Simulation summary

We ran HSE on Ti_Si near the interface of SiO2 with the polar (0001) and (000-1) faces of 4H-SiC (1.3 Å into the 4H-SiC from interface 2, the C face, (000-1), of 4H-SiC against SiO2, at a site bonded to 4 C) (remark: one site in one model) and found that its +1/0 CTL referenced to the 4H-SiC VBM is 0.16 eV, its ε(+1/0) relative to the conduction band minimum of 4H-SiC, measured downward is 2.97 eV, its E_t − E_v (+1/0), a-SiO2 is 2.53 eV and its E_CBM(a-SiO2) − ε(+1/0) is 4.94 eV.
When a near-interface V_Si at Al2O3/4H-SiC(0001) (0.8 Å into the 4H-SiC from interface 1, the Si face, (0001), of 4H-SiC against Al2O3, at a site bonded to 3 C + 1 O) is calculated with HSE (remark: one site in one model; the defect moves or rebonds away from this site; not converged with the cell's size; this method missed its lab check), the +2/-4 CTL referenced to the 4H-SiC VBM is 1.63 eV, the ε(+2/-4) relative to the conduction band minimum of 4H-SiC, measured downward is 1.51 eV, the E_t − E_v (+2/-4), a-Al2O3 is 3.23 eV and the E_CBM(a-Al2O3) − ε(+2/-4) is 2.21 eV.